{"compound": "tetragonal Al3P2As", "space_group": "I-4m2, no. 119", "system": "+1% (110) biaxial strain", "method": "GFN1-xTB (tight binding)", "mean atomic volume [A^3/atom]": 21.7}
{"compound": "tetragonal ordered Ba0.25Ca0.75Te", "space_group": "P4/mmm, no. 123", "system": "under 2 GPa pressure", "method": "PBEsol", "mean atomic volume [A^3/atom]": 32.7}
{"compound": "GaAl3BAs5", "space_group": "R3m", "system": "+1.5% biaxial strain in the (0001) plane, other dimensions held", "method": "r²SCAN", "theoretical minimum direct band gap [eV]": 0.429}
{"compound": "tetragonal LuCoPO", "space_group": "P4/nmm, no. 129", "method": "PBEsol+DMFT", "largest screened d-shell local moment in the paramagnetic phase [Bohr magnetons]": 0.262, "maximum short-time (τ = 0) d-shell moment [Bohr magnetons]": 1.396, "quasiparticle mass renormalisation": 1.478}
{"compound": "tetragonal strontium zinc aluminum germanide (SrZn2AlGe)", "space_group": "I4mm, no. 107", "method": "r²SCAN", "formation energy from the elements [eV/atom]": -0.38}
{"compound": "hexagonal tungsten rhodium carbide (W2RhC)", "space_group": "P63/mmc, no. 194", "method": "PBEsol", "average DOS within approximately ±0.2 eV of the Fermi level [states/eV per atom]": 0.587, "modulus of rigidity (Hill average) [GPa]": 133.2, "Hill Young's modulus EH [GPa]": 349.8, "elastic constant C11 [GPa]": 478.1, "elastic constant C12 [GPa]": 183.8, "elastic constant C13 [GPa]": 242.9}
{"compound": "rhombohedral potassium sodium gold arsenide (KNa2Au3As2)", "space_group": "R-3m, no. 166", "method": "SG4", "bulk elastic modulus [GPa]": 34}
{"compound": "tetragonal Ti-Ta-Rh compound Ti2TaRh", "space_group": "P4/mmm, no. 123", "method": "PBEsol", "bulk elastic modulus [GPa]": 181}
{"compound": "rhombohedral cadmium mercury zinc telluride (Cd2Hg2ZnTe5)", "space_group": "R3m, no. 160", "method": "PET-OMat-S (machine-learned potential)", "bulk elastic modulus [GPa]": 34}
{"compound": "monoclinic PbGeSn2S3Se", "space_group": "Pm, no. 6", "method": "SOGGA", "remark": "doubtful: differences from other cells or methods may come from unequal k-meshes, smearings or other settings; without LO-TO splitting", "highest Γ-point phonon frequency [cm⁻¹]": 232}
{"compound": "CsCl-type NiAl", "system": "under +4.5% shear between [001] and [110]", "method": "PET-OMAD-S (machine-learned potential)", "frequency of the lowest Γ-point optical mode (negative values denote imaginary frequencies) [cm⁻¹]": 267.4}
{"compound": "trigonal sodium barium oxide (Na2BaO2)", "space_group": "P-3m1, no. 164", "method": "r²SCAN", "average κL at 300 K [W/m-K]": 3.208, "phonon thermal conductivity κph in the plane normal to c at 300 K [W/m-K]": 3.493, "lattice contribution to the c-axis thermal conductivity at 300 K [W/m-K]": 2.638, "average κL at 300 K (isotopically pure) [W/m-K]": 3.213}
{"compound": "cubic Pt-Ag compound PtAg3", "space_group": "Pm-3m, no. 221", "method": "rVV10", "mean atomic volume [A^3/atom]": 17.5}
{"compound": "tetragonal Y2SiS", "space_group": "I41/amd, no. 141", "method": "PBEsol", "formation energy from the elements [eV/atom]": -1.50}
{"compound": "monoclinic PoTe3Se8", "space_group": "C2, no. 5", "method": "HSE06+D3(BJ)", "theoretical energy gap [eV]": 1.00}
{"compound": "hexagonal silver gold iodide (AgAuI2)", "space_group": "P63/mmc, no. 194", "method": "r2SCAN0", "theoretical minimum direct band gap [eV]": 3.180}
{"compound": "Sr4Zn2SbAsBi2", "space_group": "Cm", "method": "PBEsol", "remark": "doubtful: the gap is so narrow that the bands may be crossed or inverted", "theoretical energy gap [eV]": 0.07}
{"compound": "L12-ordered CoPd3", "experiment": "CoPd3 (phase not stated): ordered moment 2 μB (for Co, neutron diffraction)", "method": "PBEsol", "average DOS within approximately ±0.4 eV of the Fermi level [states/eV per atom]": 1.421, "DOS spin polarization near EF [%]": -58.98, "highest Γ-point phonon frequency of the simulation cell [cm⁻¹]": 269.5, "maximum spin magnetic moment on a single atom [Bohr magnetons]": 2.070}
{"compound": "trigonal Pd-Au compound Pd2Au7", "space_group": "P-31m, no. 162", "method": "HSE06", "formation energy from the elements [eV/atom]": -0.08}
{"compound": "Si", "space_group": "P21/m", "experiment": "Si (diamond, Fd-3m): thermal conductivity 1.5 W/(cm K)", "method": "PET-OMAD-S (machine-learned potential)", "average κL at 300 K [W/m-K]": 37.64, "average κL at 300 K (isotopically pure) [W/m-K]": 38.57}
{"compound": "zinc blende AlN", "system": "+1.5% [001] uniaxial strain", "experiment": "unstrained AlN (zincblende, F-43m): band gap 5.34 eV", "method": "evGW@r2SCAN", "theoretical energy gap [eV]": 5.51}
{"compound": "InB5P3Sb3", "space_group": "P3m1", "method": "MACE-MPA-0 (machine-learned potential)", "modulus of rigidity (Hill average) [GPa]": 21.85, "Hill Young's modulus EH [GPa]": 58.43, "elastic constant C11 [GPa]": 138.8, "elastic constant C12 [GPa]": 60.97, "elastic constant C13 [GPa]": 23.16, "elastic constant C33 [GPa]": 80.34}
{"compound": "orthorhombic Ta-Mo compound Ta2Mo", "space_group": "Cmcm, no. 63", "method": "EAM (force field)", "frequency of the lowest Γ-point optical mode (negative values denote imaginary frequencies) [cm⁻¹]": 78.27}
{"compound": "tetragonal Lu-Sc-In compound LuScIn", "space_group": "P4/nmm, no. 129", "method": "r²SCAN", "formation energy from the elements [eV/atom]": -0.40}